| Formula | Symmetry | Theory | Remark | Ag<sub>3</sub>VO<sub>4</sub>–Ag<sub>3</sub>NbO<sub>4</sub> mixing energy (C2/c endmembers as reference) [meV/atom] |
|---|---|---|---|---|
| Ag6NbVO8 | C2 | HSE06 | doubtful: it includes the strain energy of another functional's geometry | 0.927 |